First-principles data

AlBSb₂ (No. 156), Te(Sb) (next to 1 Al and 3 B), 1 of 18 replaced | GGA-PBEsol | lattice constant a: 4.005 Å | lattice constant c: 6.775 Å | mean distance from the doped site to its 4 nearest neighbours: 2.574 Å | change in volume per atom: 0.901 %
cuprite-type Ag₂O, (111) surface, thickness t = 10.9 Å | GGA-PBEsol | mean distance to the nearest neighbour: 2.040 Å | distance between the film's outermost nuclei: 9.482 Å | shortest distance between two atoms: 2.012 Å
Ta₅Zr₂C₇ (No. 12), neutral V(Zr), calculated in a cell of 28 atoms | GGA-PBE | density of states within about 0.4 eV of the Fermi level: 0.242 states/eV per atom
SnGe2SeTe2 (Cm), (010) surface, 10.4 Å film | GGA-PBEsol | ionization energy: 4.60 eV
hexagonal FeTe, (112̄0) surface, thickness t = 4.0 Å | GGA-PBEsol | net magnetic moment: 1.60 μB/atom
Ti2CGe MAX phase (P63/mmc), Mo substituting for Ti, 1 in 16 | GGA-PBEsol (remark: doubtful: it includes the strain energy of another functional's geometry) | substitution energy: 1.12 eV
SrCsBr₃ (No. 62), (100) surface, thickness t = 12.6 Å | GGA-PBEsol | electron affinity: 2.55 eV
AlGaN₂ (No. 156), (112̄0) surface, thickness t = 4.7 Å | GGA-PBEsol | surface energy: 2.24 J/m2
NiSi₂ (No. 164), (112̄0) surface, thickness t = 7.1 Å | GGA-PBE (remark: doubtful: it includes the strain energy of another functional's geometry) | surface energy: 1.19 J/m2
Si₂GeN₄ (No. 1) | PBE+D3(BJ) (remark: doubtful: it includes the strain energy of another functional's geometry) | formation energy: -0.83 eV/atom
Ga₂SrH₂ (No. 164), (112̄0) surface, thickness t = 8.9 Å | PBE+rVV10L | work function: 3.73 eV
Hf10CuSn7 (P-31m), neutral Sn-on-Hf antisite (14-fold site), 36-atom cell, from the pure elements | GGA-PBE | formation energy: 1.29 eV
Cu₃InO₂ (No. 166) | GGA-PBE | lowest optical phonon at the zone centre (negative if imaginary): 54.87 cm⁻¹
Al₄Cu₁₅ (No. 123), Zn(Al) (site 2 of 2), with 12.5% zinc | PBE+D3(BJ) | density of states within about 0.4 eV of the Fermi level: 0.313 states/eV per atom
WZnO₄ (No. 13), Cl(O) (2-fold site), 1 of 16 replaced | DFT-LDA | net spin moment of the cell: 1 μB | largest spin moment on one atom: 0.590 μB
SnSiO₄ (No. 65), (010) surface, thickness t = 9.6 Å | PW91 | ionization energy: 6.94 eV